First-principles data

formula, space group, method, orientationally averaged effective hole mass (harmonic average) [mₑ]
In5AlP6, P-4m2, TASK, 0.262